r²SCAN gives Al₆Zn₃La₂(10-10) surface (P-62m) (20.1 Å thick film) an electronic density of states near the Fermi level (within about 0.2 eV) of 0.417 states/eV per atom.